Pd3Ag (space group Cmmm) | r2SCAN | average DOS within approximately ±0.4 eV of the Fermi level: 1.022 states/eV per atom
(0001) corundum-type gallium(III) oxide surface, slab thickness = 6.7 Å | SevenNet-l3i5+D3(BJ) (machine-learned potential) | surface energy per unit area: 1.1 J m-2
CdSnSe2 (space group P-1), neutral Cd-on-Sn antisite (site 2 of 2), 24-atom cell, from the pure elements | GAM | ΔE_f: -0.1 eV
Cu4ZnCdGe2Te8 (space group C2) | LDA | calculated band gap: 0.0 eV
(0001) Fe2Al surface (space group P-3m1), slab thickness = 12.7 Å | MEAM (force field) | surface energy per unit area: 1.9 J m-2
(11-20) CsSrSbBr6 surface (space group P312), slab thickness = 3.8 Å | vdW-DF2 (remark: doubtful: the cells may differ in a second way, such as a distortion that only some of them made, so their differences needn't come from the stated change) | IP: 6.5 eV
ordered Mg0.5Cd0.5O (space group Pmmn) | GW (G0W0 from r2SCAN) | calculated maximum gap around the Fermi energy: 2.583 eV | calculated energy gap between occupied and unoccupied states: 2.583 eV
Ga6P5As (space group P31m), Si_P center (site 2 of 2), 1 in every 15 substituted | PBEsol+D3 | calculated maximum gap around the Fermi energy: 0.995 eV | calculated energy gap between occupied and unoccupied states: 0.000 eV
WMo4N5 (space group P-6m2), O substituting for N (site 3 of 3), 1 in 20 | optPBE-vdW | average DOS within approximately ±0.4 eV of the Fermi level: 0.547 states/eV per atom
MnFe2Ni3 (space group P4/nmm), (100) surface, 5.2 Å film | r2SCAN | surface energy per unit area: 2.2 J m-2
Pd4NiCuSn2 (space group Pmmm) | HSE06 | average DOS within approximately ±0.4 eV of the Fermi level: 0.303 states/eV per atom | G_VRH: 51.91 GPa | Young's modulus (Voigt–Reuss–Hill average): 140.1 GPa | ν_H: 0.349
hexagonal Y3Ge5 (space group P-62c), Ca_Y center, 1 in every 12 substituted | optB88-vdW (remark: doubtful: it includes the strain energy of another functional's geometry) | substitution energy E_sub: 0.6 eV
Sc4Ru3Fe (space group I4/mmm), (100) surface, 11.2 Å film | HSE06 (remark: doubtful: it includes the strain energy of another functional's geometry) | surface energy per unit area: 1.9 J m-2
(100) TlNi3O6 surface (space group C2/m), slab thickness = 9.4 Å | GAM | average DOS within approximately ±0.2 eV of the Fermi level: 0.297 states/eV per atom | spin polarization around the Fermi energy: -84.98 % | maximum local spin moment: 0.795 μB
Ta2Nb2Mn (space group I4/mmm) | vdW-DF-cx | average DOS within approximately ±0.4 eV of the Fermi level: 0.896 states/eV per atom
Ag5Se (space group P-62m), neutral V_Ag center (next to 9 Ag and 3 Se), Ag-rich environment, 36 atoms per supercell | LDA (remark: doubtful: it includes the strain energy of another functional's geometry) | ΔE_f: 0.6 eV
Nb14B13S (space group C2) | rVV10 | average DOS within approximately ±0.4 eV of the Fermi level: 0.323 states/eV per atom
ZrSHBr, neutral V_Zr center in a sheet, periodic cell with 48 atoms | PBEsol | net spin magnetisation per cell: 2 μB | maximum local spin moment: 0.103 μB
CdPtRh2O6 (space group Cmmm), S_O center (2-fold site), 1 in every 24 substituted | SCAN+rVV10 (remark: doubtful: it includes the strain energy of another functional's geometry) | substitution energy E_sub: 2.0 eV
zinc aluminate spinel, Cd_Zn center, 1 in every 8 substituted | HSE06 | calculated maximum gap around the Fermi energy: 5.731 eV | calculated energy gap between occupied and unoccupied states: 5.731 eV
BaPdCuSi (space group R3m) | MS1 | average DOS within approximately ±0.2 eV of the Fermi level: 0.393 states/eV per atom | average band velocity magnitude at E_F: 6.508 10⁵ m/s
K3Na3Cd3Sn2PbS12 (space group C2) | r2SCAN | formation energy per atom: -1.0 eV atom⁻¹
LaCu2Zn4 (space group I4/mmm) | MACE-MPA-0 (machine-learned potential) (remark: without LO-TO splitting) | highest-frequency Γ mode without LO–TO splitting: 196 1/cm
(110) Fe2PtPdNi2 surface (space group P4/mmm), slab thickness = 5.6 Å | r2SCAN | net magnetic moment μ: 1.5 Bohr magnetons per atom
BaPb3Se4 (space group P4/mmm) | r2SCAN | calculated band gap: 1.2 eV
Y8ZnAl2 (space group P-1), Sr_Y center (next to 2 Al, 10 Y and 1 Zn), 1 in every 24 substituted | BLYP | average DOS within approximately ±0.4 eV of the Fermi level: 1.117 states/eV per atom
hexagonal ZIS (space group P-3m1), Pb_In center (6-fold site), 1 in every 12 substituted | LDA (remark: doubtful) | calculated energy gap between occupied and unoccupied states: 0.000 eV
Rb2NaMnO4 (space group P21/m), (010) surface, 14.9 Å film | HSEsol | IP: 5.2 eV
(100) Rh3In surface (space group Pmmn), slab thickness = 6.8 Å | PBEsol | calculated band gap: 0.0 eV
(11-20) GaAl4AsSb4 surface (space group R3m), slab thickness = 8.6 Å | r2SCAN | surface energy per unit area: 0.6 J m-2
wolframite InTaO4 (space group P2/c) | MACE-MPA-0 (machine-learned potential) | formation energy per atom: -2.5 eV atom⁻¹
K3NaNb4O12 (space group Im-3m) | r2SCAN | average volume per atom: 13 Å^3/atom